HISS run on TaWReS6, point defect Cl(S) (next to 1 Re and 2 W) in a sheet, 1 in 30 finished: calculated largest gap near EF = 1.637 eV, calculated occupied-unoccupied gap = 1.637 eV, net spin magnetic moment per cell = 1 μ_B, largest atomic spin magnetic moment = 0.678 μ_B
r2SCAN run on Cu3In in I4/mmm, No. 139, point defect Pd(Cu) (site 2 of 2), 1 in 24 finished: substitution energy E_sub = -0.85 eV
r2SCAN+SOC run on Zn2ZrGe2 in Cmcm, No. 63, (001) face, 3.8 Å film (remark: doubtful: it includes the strain energy of another functional's geometry) finished: E_surf = 1.17 J/m2
PBEsol run on Fe4Ga3Ge in P4/mmm, No. 123 finished: calculated VBM–CBM gap = 0.00 eV
PBEsol+D3 run on Ca2AgAu3Ge2S4Se4 in P2, No. 3 (remark: doubtful: it includes the strain energy of another functional's geometry) finished: mixing energy relative to CaAu2GeS2Se2 and CaAg2GeS2Se2 in the C2 structure = 7.015 meV per atom
HSE06+D3(BJ) run on Ta3WSe8 in Cm, No. 8, 2D sheet, 1 layer (remark: doubtful: it includes the strain energy of another functional's geometry) finished: E_f = -0.67 eV per atom
PET-OMat-S (machine-learned potential) run on Sr2PdAg in P21/m, No. 11, (010) face, 9.2 Å film finished: E_surf = 0.54 J/m2
r2SCAN+rVV10 run on MgZrNi2 in Amm2, No. 38, (010) face, 6.7 Å film finished: DOS within ~0.2 eV of EF = 0.879 states/eV per atom